Computed values

compound  space group  case  method  remark  result
HfTiTa2Si8  Cm  -  LAK  -  electronic density of states near the Fermi level (within about 0.4 eV) 0.366 states/eV per atom
tetragonal MoWGeSi3  P4mm  neutral silicon-on-germanium antisite defect (Si_Ge), periodic cell with 24 atoms  LDA  -  electronic density of states near the Fermi level (within about 0.4 eV) 0.146 states/eV per atom
3R-WS2  -  two-dimensional structure, 3-layer stack  r²SCAN+D3(BJ)  -  mean nearest-neighbour (NN) spacing 2.406 Å; geometric thickness (center to center of the outermost atoms) 15.55 Å; average layer-to-layer distance 6.211 Å
(11-20)-oriented rhombohedral ZnGeN2 surface  R3m  t_film = 6.4 Å  vdW-DF2  doubtful: it includes the strain energy of another functional's geometry  surface formation energy 1.2 J/m²
rhombohedral GaYO3  R3c  -  WC  doubtful: it includes the strain energy of another functional's geometry  enthalpy of mixing ΔH_mix from the R-3c end members Y2O3 and Ga2O3 3.499 meV/atom
Cs2PtCl3F3  Fmm2  neutral Cl vacancy (site 2 of 2), 36-atom cell  r²SCAN+rVV10  -  total magnetic moment per cell 1 μ_B; highest spin moment of any atom 0.406 μ_B
(110)-oriented orthorhombic NbVN2 surface  Cmc2_1  t_film = 3.9 Å  LDA  -  WF 3.3 eV
(110)-oriented tetragonal zircon VBiO4 surface  I4_1/amd  t_film = 10.5 Å  HSE06  -  calculated minimum direct band gap 3.927 eV
cubic Al2CoRu  Fm-3m  germanium-on-aluminum substitution (Ge_Al), sublattice concentration 1/16  PBEsol  doubtful  electronic density of states near the Fermi level (within about 0.4 eV) 0.434 states/eV per atom
Ca2AuN  P21/m  O substituting for N, 1 in 8  PBEsol  -  cell parameter a 3.497 Å; b 4.870 Å; lattice constant c 9.088 Å; average of the 6 shortest interatomic distances from the doping site 2.426 Å; change in average atomic volume -0.681 %
trigonal Al3Ga3As5Sb  P3m1  silicon-on-gallium substitution (Si_Ga) (site 2 of 3), 16.7% Si-doped  PBE  -  calculated electronic gap between occupied and empty levels 0.000 eV
(11-20)-oriented trigonal In2NAs surface  P3m1  t_film = 7.7 Å  AM05  doubtful: it includes the strain energy of another functional's geometry  surface formation energy 0.2 J/m²